Computed values

According to r2SCAN meta-GGA, Fe2As3Se (Pm) has a Fe 3d contribution to N(EF) in states per eV per Fe atom of 0.40, an As 4s contribution to N(EF) in states per eV per As atom of 0.006, an As 4p contribution to N(EF) in states per eV per As atom of 0.078 and a Se 4p contribution to N(EF) in states per eV per Se atom of 0.082. According to r2SCAN meta-GGA, Pd6GaSe2 (I4mm) has a Pd 4d contribution to N(EF) in states per eV per Pd atom of 0.38, a Ga 4s contribution to N(EF) in states per eV per Ga atom of 0.052, a Ga 4p contribution to N(EF) in states per eV per Ga atom of 0.11 and a Se 4p contribution to N(EF) in states per eV per Se atom of 0.60. At the r2SCAN meta-GGA level, CaPtGe2 (Cmcm) shows a Ca 3d contribution to N(EF) in states per eV per Ca atom of 0.28, a Pt 5d contribution to N(EF) in states per eV per Pt atom of 0.30, a Ge 4s contribution to N(EF) in states per eV per Ge atom of 0.064 and a Ge 4p contribution to N(EF) in states per eV per Ge atom of 0.34. At the r2SCAN+rVV10 level, Ba2SrSb2 (P4/mbm) shows a Ba 5d contribution to N(EF) in states per eV per Ba atom of 0.038, a Sr 4d contribution to N(EF) in states per eV per Sr atom of 0.085, a Sb 5s contribution to N(EF) in states per eV per Sb atom of 0.001 and a Sb 5p contribution to N(EF) in states per eV per Sb atom of 0.091. According to r2SCAN meta-GGA, AgPd3F9 (C2/c) has an Ag 4d contribution to N(EF) in states per eV per Ag atom of 0.12, a Pd 4d contribution to N(EF) in states per eV per Pd atom of 0.40 and a F 2p contribution to N(EF) in states per eV per F atom of 0.071. According to r2SCAN meta-GGA, Sr9Sn3N2 (P-3m1) has a Sr 4d contribution to N(EF) in states per eV per Sr atom of 0.31, a Sn 5s contribution to N(EF) in states per eV per Sn atom of 0.004, a Sn 5p contribution to N(EF) in states per eV per Sn atom of 1.10 and a N 2p contribution to N(EF) in states per eV per N atom of 0.12. According to r2SCAN meta-GGA, CaPt2Al5 (Immm) has a Ca 3d contribution to N(EF) in states per eV per Ca atom of 0.21, a Pt 5d contribution to N(EF) in states per eV per Pt atom of 0.15 and an Al 3p contribution to N(EF) in states per eV per Al atom of 0.25. According to r2SCAN meta-GGA, Ti6NiCu (I4/mmm) has a Ti 3d contribution to N(EF) in states per eV per Ti atom of 0.76, a Ni 3d contribution to N(EF) in states per eV per Ni atom of 0.46 and a Cu 3d contribution to N(EF) in states per eV per Cu atom of 0.066.